at 0 K, r²SCAN+rVV10 predicts that cubic Zn$_{4}$TeS$_{3}$ in P-43m has a maximum r$_{ij}$^S of 2.00 pm/V, a maximum clamped electro-optic figure of merit n³r of 29.9 pm/V and a maximum clamped EO figure of merit n³r/ε$_{r}$ (ε$_{r}$ in the field direction) of 3.25 pm/V.

at 0 K, r²SCAN+rVV10 gives beta-SeO$_{2}$ a maximum r$_{ij}$^S of 11.39 pm/V, a max. n³r^S of 87.5 pm/V and a clamped n³r/ε in the optimal direction (ε parallel to the applied field) of 10.24 pm/V.

at 0 K, r²SCAN predicts that CaY2BeO5 in Pna21 has a maximum r$_{ij}$^S of 1.79 pm/V, a maximum clamped EO figure of merit n³r/ε$_{r}$ (ε$_{r}$ in the field direction) of 0.77 pm/V and a maximum clamped electro-optic figure of merit n³r of 15.16 pm/V.

at 0 K, r²SCAN predicts that triclinic Hf$_{7}$SiO$_{16}$ in P1 has a maximum r$_{ij}$^S of 1.40 pm/V, a maximum clamped EO figure of merit n³r/ε$_{r}$ (ε$_{r}$ in the field direction) of 0.71 pm/V and a maximum clamped electro-optic figure of merit n³r of 13.5 pm/V.

at 0 K, r²SCAN+rVV10 predicts that B2CS in I-42d has a maximum r$_{ij}$^S of 0.22 pm/V, a max. n³r^S of 4.7 pm/V and a clamped n³r/ε in the optimal direction (ε parallel to the applied field) of 0.573 pm/V.

at 0 K, r²SCAN predicts that orthorhombic Li$_{2}$MgGeO$_{4}$ in Pmn2$_{1}$ has a maximum r$_{ij}$^S of 1.74 pm/V, a maximum clamped EO figure of merit n³r/ε$_{r}$ (ε$_{r}$ in the field direction) of 1.30 pm/V and a maximum clamped electro-optic figure of merit n³r of 8.3 pm/V.

at 0 K, r²SCAN gives MgCdZn2Te4 in I-42m a maximum r$_{ij}$^S of 4.44 pm/V, a maximum clamped EO figure of merit n³r/ε$_{r}$ (ε$_{r}$ in the field direction) of 8.30 pm/V and a maximum clamped electro-optic figure of merit n³r of 80.9 pm/V.

at 0 K, r²SCAN gives defect chalcopyrite ZnGa$_{2}$S$_{4}$ a maximum r$_{ij}$^S of 2.87 pm/V, a maximum clamped EO figure of merit n³r/ε$_{r}$ (ε$_{r}$ in the field direction) of 4.34 pm/V and a maximum clamped electro-optic figure of merit n³r of 37.1 pm/V.